DFT results

formula & system & functional & remark & result \\
\hline
Cu (110), bare & (dimethylamino)trimethylsilane adsorbed, 1.08 nm² cell, gas at 10 Pa & transition-state theory on optB88-vdW//r2SCAN+rVV10 & not checked against measurements & log10 of the equilibrium fractional coverage by the intact molecule, ignoring reactions (250 °C) -4.4 \\
bare Si(100), with buckled dimers (p(2×2)) & GeH4 adsorbed, 1.18 nm² cell, gas at 10 Pa & transition-state theory on optB88-vdW//r2SCAN+rVV10 & not checked against measurements & log10 of the equilibrium fractional coverage by the intact molecule, ignoring reactions (250 °C) -6.6 \\
Co (0001), bare & HfI4 adsorbed, 0.84 nm² cell, gas at 10 Pa & transition-state theory on r2SCAN+rVV10 & - & log10 of the equilibrium fractional coverage by the intact molecule, ignoring reactions (250 °C) 0.0 \\
amorphous Si₃N₄, surface groups: 4.3 NH₂/nm² + 4.3 NH/nm² & WCl5 adsorbed on a full inhibitor layer of acetylacetone (enol) (bound by Hacac + NH2* → C5H7O2* + NH3; 3.4 per nm²), 1.16 nm² cell, gas at 10 Pa & transition-state theory on rev-vdW-DF2//r2SCAN+rVV10 & not checked against measurements; one patch of a glass that a learned potential made; the slab has a lower form; with estimated vibrations & log10 of the equilibrium fractional coverage by the intact molecule, ignoring reactions (400 °C) -3.3 \\
Cu₂O(100) with 5.6 bridging OH/nm² (model of native copper oxide) & tricarbonyl(trimethylenemethane)ruthenium adsorbed on a full inhibitor layer of ethanol (bound by EtOH + OH* → C2H5O* + H2O; 5.6 per nm²), 1.43 nm² cell, gas at 10 Pa & transition-state theory on rev-vdW-DF2//r2SCAN+rVV10 & not checked against measurements; with estimated vibrations & log10 of the equilibrium fractional coverage by the intact molecule, ignoring reactions (250 °C) -11.2 \\
hydroxylated m-ZrO₂(1̄11) surface (4.5 bridging OH/nm²) & MoO2Cl2 adsorbed on a full inhibitor layer of bis(dimethylamino)dimethylsilane (bound by SiMe2(NMe2)2 + H* → SiC4H12N* + C2H7N; 2.3 per nm²), less one molecule per cell,, 1.33 nm² cell, gas at 10 Pa & transition-state theory on rev-vdW-DF2//r2SCAN+rVV10 & not checked against measurements; with estimated vibrations & log10 of the equilibrium fractional coverage by the intact molecule, ignoring reactions (400 °C) 0.0 \\
TiN (100), bare & bis(tert-butylimido)bis(dimethylamido)molybdenum adsorbed on a full inhibitor layer of trimethoxy(propyl)silane (bound by Si(nPr)(OMe)3 → SiC5H13O2* + CH3O*; 1.7 per nm²), less one molecule per cell,, 1.78 nm² cell, gas at 10 Pa & transition-state theory on r2SCAN+rVV10 & not checked against measurements; with estimated vibrations & log10 of the equilibrium fractional coverage by the intact molecule, ignoring reactions (250 °C) -7.7 \\
amorphous Al₂O₃ surface with an OH density of 7.2 nm⁻² & WF6 adsorbed on a full inhibitor layer of acetic acid (bound by AcOH + OH* → C2H3O2* + H2O; 5.4 per nm²), 1.11 nm² cell, gas at 10 Pa & transition-state theory on ωB97M-V//r2SCAN+rVV10 & not checked against measurements; one patch of a glass that a learned potential made; the reference layer relaxed to a lower form; the slab has a lower form; with estimated vibrations & log10 of the equilibrium fractional coverage by the intact molecule, ignoring reactions (400 °C) -10.7 \\